Simulation summary

1. Mo(110) surface reaction step MoOCl3(s) + AlH3(s) → AlH3Cl(s) + MoOCl2(s), with (s) denoting an adsorbed surface species: harmonic transition-state theory on RPBE//rev-vdW-DF2 (remark: a bond is so stretched that an adsorbate may be little more than its pieces; only an estimate, as no saddle converged; further bonds break past the saddle) log10 of the reverse rate coefficient in s⁻¹ per surface site at 300 °C, for unit coverages of the reacting species -0.1
2. reaction cyclo[CH(SiI3)CHCHCHCH]* → cyclo[CH(SiI2)CHCHCHCH]* + I* on Si-terminated hexagonal MoSi2(10-11): harmonic transition-state theory on r2SCAN+rVV10//rev-vdW-DF2 (remark: the same calculation in rev-vdW-DF2 missed its lab check on barriers; the surface itself rearranges) log10 of the reverse rate coefficient in s⁻¹ per surface site at 300 °C, for unit coverages of the reacting species -4.0